Calculations on ZrGe2O6 (space group P-31m) with PBEsol (remark: doubtful) yield a hole mass (harmonic mean over directions) of 1.884 m_e. Calculations on ZnMgFr2I6 (space group P-3m1) with optB88-vdW yield a hole mass (harmonic mean over directions) of 0.922 m_e and an energy of mixing from FrMgI3 and FrZnI3 in the P63/mmc structure of -0.682 meV/atom. Calculations on SnZnCu2S2Te2 (space group Fmm2) with HSE06 yield a hole mass (harmonic mean over directions) of 0.250 m_e. With PBEsol+D3(BJ), we obtain for OsScNaH6 (space group F-43m) a hole mass (harmonic mean over directions) of 4.329 m_e, a shear modulus (Hill average) of 57.17 GPa, a Young's modulus (Hill average) of 140.6 GPa, an elastic constant C11 of 163.7 GPa and an elastic constant C12 of 48.13 GPa. With SG4, we obtain for GaScAg2SSe3 (space group P1) a hole mass (harmonic mean over directions) of 0.857 m_e, a shear modulus (Hill average) of 10.43 GPa, a Young's modulus (Hill average) of 28.48 GPa, a highest zone-centre vibration of the computed cell of 354.6 cm⁻¹, an energy of mixing from Ag2Ga2SSe3 and Ag2Sc2SSe3 in the C2 structure of 7.389 meV/atom and a Poisson's ratio (Hill average) of 0.365. Calculations on In4ZnP4Se (space group R3m) with PBEsol yield a hole mass (harmonic mean over directions) of 0.144 m_e, a shear modulus (Hill average) of 30.91 GPa, a Young's modulus (Hill average) of 80.11 GPa, an elastic constant C11 of 114.2 GPa and an elastic constant C12 of 45.07 GPa. Calculations on LiAg2La3O6 (space group C2/m) with r2SCAN (remark: doubtful) yield a hole mass (harmonic mean over directions) of 2.166 m_e. Calculations on GaInTeS5 (space group P1) with PBEsol (remark: doubtful: it relaxed to a cell whose proportions differ from the given one's by over 8%) yield a hole mass (harmonic mean over directions) of 0.834 m_e, a shear modulus (Hill average) of 9.16 GPa, a Young's modulus (Hill average) of 22.91 GPa, a highest zone-centre vibration of the computed cell of 374.1 cm⁻¹, an energy of mixing from In2TeS5 and Ga2TeS5 in the P1 structure of 1.538 meV/atom and a Poisson's ratio (Hill average) of 0.251. With PBEsol, we obtain for Ba2TlKBr6 (space group R3) a hole mass (harmonic mean over directions) of 8.962 m_e, a shear modulus (Hill average) of 3.90 GPa, a Young's modulus (Hill average) of 10.81 GPa, an elastic constant C11 of 24.61 GPa and an elastic constant C12 of 17.19 GPa. With PBEsol, we obtain for TiAg3LiS4 (space group P-43m) a hole mass (harmonic mean over directions) of 0.643 m_e, a shear modulus (Hill average) of 14.72 GPa, a Young's modulus (Hill average) of 39.25 GPa, an elastic constant C11 of 73.19 GPa, an elastic constant C12 of 22.40 GPa and an elastic constant C44 of 10.04 GPa. Calculations on GaIn3ScN5 (space group R3m) with r2SCAN yield a hole mass (harmonic mean over directions) of 0.566 m_e. With r2SCAN+D3(BJ), we obtain for Ga3AlSe8 (space group P1) a hole mass (harmonic mean over directions) of 2.171 m_e, a highest zone-centre vibration of the computed cell of 423.4 cm⁻¹ and an energy of mixing from GaSe2 and AlSe2 in the P-1 structure of 1.123 meV/atom. Calculations on RbAg2H2F (space group I4/mmm) with LDA yield a hole mass (harmonic mean over directions) of 0.170 m_e. With r2SCAN+D4, we obtain for AgKF6 (space group R-3m) a hole mass (harmonic mean over directions) of 3.942 m_e. Calculations on Tl2NaKBr4 (space group P2/m) with PBEsol yield a hole mass (harmonic mean over directions) of 0.825 m_e, a shear modulus (Hill average) of 8.15 GPa, a Young's modulus (Hill average) of 21.40 GPa, a Poisson's ratio (Hill average) of 0.313 and a longitudinal speed of sound in a polycrystal of 2.456 km/s. Calculations on BiNbK2O6 (space group Fm-3m) with PBEsol (remark: doubtful) yield a hole mass (harmonic mean over directions) of 1.408 m_e. With rSCAN, we obtain for Ga4PAsSb2 (space group Pmm2) a hole mass (harmonic mean over directions) of 0.077 m_e. With PBEsol, we obtain for CuAg2C3N3S3 (space group Cm) a hole mass (harmonic mean over directions) of 0.690 m_e, a shear modulus (Hill average) of 9.62 GPa, a Young's modulus (Hill average) of 26.70 GPa, a highest zone-centre vibration of the computed cell of 2165 cm⁻¹, an energy of mixing from CuCNS and AgCNS in the R3m structure of 3.326 meV/atom and a Poisson's ratio (Hill average) of 0.387. Calculations on Al4InAs4Sb (space group R3m) with HLE17 yield a hole mass (harmonic mean over directions) of 0.280 m_e. Calculations on HfRb2IBr5 (space group I4mm) with r2SCAN+D3(BJ) yield a hole mass (harmonic mean over directions) of 0.880 m_e. Calculations on LiAlSiO4 (space group I-4) with SCAN+rVV10 (remark: doubtful) yield a hole mass (harmonic mean over directions) of 5.354 m_e. Calculations on TiK2Br4Cl2 (space group I4/mmm) with mTASK (remark: doubtful) yield a hole mass (harmonic mean over directions) of 1.246 m_e. Calculations on IrCdNaH6 (space group F-43m) with SCAN yield a hole mass (harmonic mean over directions) of 0.887 m_e. Calculations on In2Na2SeTe3 (space group C2) with PBEsol yield a hole mass (harmonic mean over directions) of 0.401 m_e, a shear modulus (Hill average) of 5.39 GPa, a Young's modulus (Hill average) of 14.85 GPa, a Poisson's ratio (Hill average) of 0.379 and a longitudinal speed of sound in a polycrystal of 2.524 km/s.